compound; space group; method; remark; E_onset (direct absorption, α = 1/μm) [eV]; calculated absorption threshold measured from the band-gap energy [eV]; E_onset (direct absorption, α = 10/μm) [eV]; direct-transition absorption coefficient α(589 nm) [per μm]; photovoltaic efficiency limit of a 0.5 μm film from direct optical transitions [%]
Na2HgCl4; Cmmm; r2SCAN+rVV10 shifted to the HSE06 gap; -; 4.52; 0.78; 4.85; 0.00; 0.0
RbBiCo2Cl8; R-3, no. 148; r2SCAN+U+rVV10 shifted to the HSE06 gap; -; 4.11; 0.05; 4.47; 0.00; 0.0
C13H9CoNO5; C2/c, no. 15; r2SCAN+rVV10 shifted to the HSE06 gap; -; 3.34; 0.30; 3.90; 0.00; 2.2
Rb2SiTe3O12; R-3m, no. 166; r2SCAN shifted to the HSE06 gap; -; 3.74; 0.99; 4.60; 0.00; 0.4
RbKNa2I4; P2/m, no. 10; r2SCAN shifted to the HSE06 gap with spin–orbit coupling; -; 4.49; 0.03; 5.57; 0.00; 0.0
Cs2Mn(SO4)F3; P21/c, no. 14; r2SCAN+U shifted to the HSE06 gap; -; 3.77; 0.12; 4.51; 0.00; 0.1
aragonite-type AmBO3; -; r2SCAN shifted to the HSE06 gap; -; 3.46; 0.05; 3.49; 0.00; 1.4
C10H5ClO3; P-1, no. 2; r2SCAN+rVV10 shifted to the HSE06 gap; -; 4.08; 0.23; 4.48; 0.00; 0.0
RbK2VBr6; R3; r2SCAN+U+rVV10 shifted to the HSE06 gap; -; 2.99; 0.08; 4.79; 0.00; 3.1
CsTlGeOSe2; C2/m; r2SCAN+rVV10 shifted to the HSE06 gap; -; 3.07; 0.19; 3.58; 0.00; 4.0
AgBeF3; C2/c, no. 15; r2SCAN shifted to the HSE06 gap; -; 4.91; 0.67; 7.46; 0.00; 0.0
(O2)PbF5; P-1; r2SCAN+rVV10 shifted to the HSE06 gap; -; 2.99; 0.06; 3.43; 0.00; 3.8
Rb2Si2O5 (rubidium disilicate); C2/c, no. 15; r2SCAN shifted to the HSE06 gap; -; 6.12; 0.35; 7.83; 0.00; 0.0
Cs3PrY2Se6; C2/m, no. 12; r2SCAN+rVV10 shifted to the HSE06 gap; 4f levels left out; 3.25; 0.64; 3.35; 0.00; 2.2
CsBe2UCl8; R-3, no. 148; r2SCAN+U shifted to the HSE06 gap; -; 3.50; 0.03; 3.75; 0.00; 1.3
C6H18N2O10Te2V2; P21/c, no. 14; r2SCAN+U+rVV10 shifted to the HSE06 gap; -; 4.32; 0.03; 4.35; 0.00; 0.0